NbW3S6Te2 (space group P3m1)
functional: LDA
DOS within ~0.4 eV of EF: 0.244 states/eV per atom

(100) MoZr₂Ge₂ surface (space group P4/mbm, tetragonal), 13.6 Å film
functional: PBEsol
calculated band-gap energy: 0.00 eV